DFT results

| Formula | Symmetry | System | Theory | Remark | Result |
|---|---|---|---|---|---|
| (-111) facet of monoclinic HfO2 hydroxylated to 2.3 terminal and 2.3 bridging OH sites per nm² | - | band of the C-F stretch of CF bonded to C and two F (mixed with the skeletal bend at C bonded to C and three F; one mode per cell) at the reacting site after the step OH* + CF3COOH → O2CCF3* + H2O, supercell cross-section 1.3 nm² | PBEsol | such values missed their lab check in r2SCAN+rVV10; the product may have lower forms | ν̃_harm 1174 1/cm |
| OH/H-terminated Si(100)-(2×1) (one of each per dimer, all OH on the same side of the dimer row) | - | band of the antisymmetric Hf-Cl stretch of Cl bonded to Hf (one mode per cell) at the reacting site after the step O-H* + HfCl4 → O-HfCl3* + HCl, supercell cross-section 1.2 nm² | r²SCAN+rVV10 | the product may have lower forms; less sure, as it couples to atoms that were held | ν̃_harm 370 1/cm; ω_harm (D in place of H) 368 1/cm |
| NH2/NH-terminated β-Si3N4(0001) (6.0 NH2 nm⁻², 6.0 NH nm⁻²) | - | band of the C-H stretch of CH3 bonded to N (the lower in wavenumber of 2 such; 2 modes per cell) at the reacting site after the step N-H* + SiMe3(NMe2) → N-SiMe2(NMe2)* + CH4, supercell cross-section 1.5 nm² | PBEsol | such values missed their lab check in r2SCAN+rVV10; the product may have lower forms | intensity-weighted mean harmonic frequency 2854 1/cm |
| low-cristobalite SiO2(101) (single-silanol coverage: 4.9 nm⁻²) | - | band of the antisymmetric Mo-Cl stretch of Cl bonded to Mo (the higher in wavenumber of 2 such; one mode per cell) at the reacting site before the step O-MoCl4* + NH3 → O-MoCl3(NH2)* + HCl (earlier: MoCl5 binds at O-H and loses Cl as HCl), supercell cross-section 1.6 nm² | r²SCAN+rVV10 | such values missed their lab check in r2SCAN+rVV10 | ν̃_harm 434 1/cm |
| alpha-Al2O3 | R-3c | Ga on Al's site next to interstitial O, charge 0, C1 symmetry, local vibrational mode: the only one, mainly a stretch of O-O | HSE06 at r²SCAN's lattice | its lab check passed, but had no case like this | ν_harm 1108 1/cm |
| 4H-SiC | P63mc | interstitial C, 4H polytype, charge -1, Cs symmetry, local vibrational mode: the 4th highest of 4, in a phonon gap | r2SCAN | its lab check passed, but had no case like this | ν_harm 661 1/cm; harmonic frequency with ¹³C substituted for ¹²C at the defect C atom 654 1/cm |